First-principles data

ZrNbN₂ in P6̄m2, -0.5% biaxial strain in the (0001) plane / optB88-vdW / computed bandgap energy: 0.0 eV
ordered Hf₀.₂₅Zr₀.₂₅Ti₀.₅O₂ in C222 / DFT (r2SCAN) / CBM effective mass: 0.86 m₀
gamma-Fe₂SiO₄ in Fd3̄m, -1.5% biaxial strain in the (001) plane / DFT (PBE) / density ρ: 4.892 g/cc / nearest-neighbor distance averaged over all atoms: 1.784 Å / shortest Si–X distance (X in the first shell): 1.656 Å / longest Si bond length in the first coordination shell: 1.656 Å / ε⊥ (normal to the (001) plane): 1.462 %; vs experiment: unstrained Fe2SiO4 (spinel, Fd-3m): density = 4.85 g/cm³
HfMn₆Sn₄Ge₂ in P6/mmm / DFT (PBE) / computed bandgap energy: 0.0 eV
WMoN2 in P-3m1 / DFT (PBE) / electronic DOS in a window of about ±0.2 eV centered on the Fermi energy: 0.431 states/eV per atom / mean Fermi speed: 7.431 10⁵ m/s
ordered Ge₀.₂Si₀.₈C in I4̄m2 / DFT (r2SCAN) / directionally averaged hole effective mass (harmonic mean): 0.450 m₀
CsI in Fm-3m / GW (G0W0 from PBE) / computed Eg^dir: 6.011 eV; vs experiment: CsI (B2 (CsCl-type), Pm-3m): band gap = 6.3 eV
pyrite-type RuS₂ in Pa3̄, at 9 GPa / B3LYP / computed Eg^dir: 2.642 eV; vs experiment: RuS2 (Pa-3) at ambient pressure: smallest direct gap = 1.85 eV
LaTaO₄ in P2/c, +1% uniaxial strain along [001], other dimensions held / DFT (r2SCAN) / minimum optical phonon frequency ω_min at the Γ point (imaginary modes negative): 99.18 1/cm
ordered Ba₀.₅Ca₀.₅Hf₀.₅Zr₀.₅O₃ in I4̄ / DFT (r2SCAN) / a: 5.752 Å / unit cell dimension c: 8.344 Å / density ρ: 6.533 g/cc / nearest-neighbor distance averaged over all atoms: 2.187 Å
Pb₃GeSn₂ in Imm2 / DFT (r2SCAN) / cell volume per atom: 36 Å3/atom
ordered Ba₀.₅Ca₀.₅TiO₃ in Fm3̄m, +1.5% biaxial strain in the (111) plane, other dimensions held / r²SCAN+SOC (remark: doubtful: the result may have an error that comes from the set-up or the analysis) / directionally averaged hole effective mass (harmonic mean): 1.248 m₀
BaCuNiP₂ in I4̄m2 / DFT (PBE) / cell volume per atom: 19 Å3/atom
ordered GaTe₀.₅Se₀.₅ in R3m / PET-OMat-S+D3(BJ) (machine-learned potential) / cell volume per atom: 27 Å3/atom
ordered Sn₀.₂₅Ge₀.₂₅Si₀.₅O₂ in P1, -1.5% biaxial strain in the (001) plane / DFT (PBEsol) / computed Eg^dir: 3.229 eV
ordered Mg₀.₂₅Cd₀.₂₅Zn₀.₅O in P1 / PBEsol+D3 / CBM effective mass: 0.18 m₀
ordered HgS₀.₅Te₀.₅ in P3m1, -2% biaxial strain in the (0001) plane / DFT (PBEsol) / computed bandgap energy: 0.0 eV
ordered W₀.₅Mo₀.₅Te₂ in Cm, at 3 GPa / r²SCAN+D3(BJ) / a: 13.74 Å / cell length b: 3.500 Å / unit cell dimension c: 6.063 Å / density ρ: 9.096 g/cc / nearest-neighbor distance averaged over all atoms: 2.703 Å
HfTi3O8 in C2/m, -1.6% uniaxial strain along [001] / PET-OMat-S (machine-learned potential) / strain energy per atom: 1.271 meV atom⁻¹ / tension-positive uniaxial stress: -2.296 GPa
KCoNiIn9 in P-6m2, -2.4% biaxial strain in the (10-10) plane / DFT (PBE) / cell volume per atom: 24 Å3/atom
CaTaBiO6 in F-43m / DFT (PBEsol) / density ρ: 6.764 g/cc / nearest-neighbor distance averaged over all atoms: 2.061 Å / a: 8.023 Å / mean bond length between the Bi site and its 6 nearest neighbours: 2.062 Å
D022 NbAl₃ in I4/mmm / DFT (PBE) / minimum optical phonon frequency ω_min at the Γ point (imaginary modes negative): 166.4 1/cm
TiTaMo₂ in P4/mmm, on the lattice of TiTaRu2 / DFT (PBE) (remark: without LO-TO splitting) / highest-frequency Γ mode without LO–TO splitting: 308 1/cm
AlB2-type ZrB2 in P6/mmm, +2.4% uniaxial strain along [11-20] / DFT (LDA) / electronic DOS in a window of about ±0.2 eV centered on the Fermi energy: 0.109 states/eV per atom
WS2 in P21/c / DFT (r2SCAN) / electronic DOS in a window of about ±0.4 eV centered on the Fermi energy: 0.234 states/eV per atom
LaLi₂In in Fm3̄m, at 2 GPa / PET-OMat-S (machine-learned potential) (remark: without LO-TO splitting) / highest-frequency Γ mode without LO–TO splitting: 324 1/cm
Ca₂MgPbGe₂ in P4̄m2 / MACE-MPA-0 (machine-learned potential) / Hill-averaged shear modulus GH: 6.83 GPa / polycrystalline Young's modulus (Hill): 19.26 GPa / c11: 44.14 GPa / c12: 39.37 GPa / c13: 19.97 GPa / c33: 74.87 GPa
CaCdZnTe3 in P3m1 / DFT (PBE) / cell volume per atom: 37 Å3/atom
ZnSe in P6₃mc / HSE06@PBE / computed bandgap energy: 2.1 eV; vs experiment: ZnSe (zincblende, F-43m): band gap = 2.7 eV (298 K)
Sr₂ZrNbO₆ in P4/mmm, at 3 GPa / DFT (PBE) / electronic DOS in a window of about ±0.2 eV centered on the Fermi energy: 0.209 states/eV per atom
ordered CdSn₀.₅Ge₀.₅O₃ in R3, on the lattice of Zn2SnGeO6 / SevenNet-l3i5+D3(BJ) (machine-learned potential) / bulk elastic modulus: 254 GPa
MnSe2O6 in P21/c, +1.5% uniaxial strain along [001] / LAK / magnetic moment: 0.3 μB per atom